Computed values

When W on Hf's site near the interface of amorphous HfO2 on monolayer WSe2 (3.4 Å into the amorphous HfO2 from interface 1, at a site bonded to 6 O) is calculated with r2SCAN+rVV10 (remark: one site in one model; one charge is only metastable; the glass itself may hold the carrier; the same calculation in HSE06 missed its lab check), the transition level above valence band of monolayer WSe2 (0/-1) is 1.74 eV.